Within DFT (PBE), orthorhombic Zn2CdS3 (Cmc21) is found to have a mean electronic relative permittivity of 5.951 and a long-wavelength refractive index (mean over directions) of 2.439.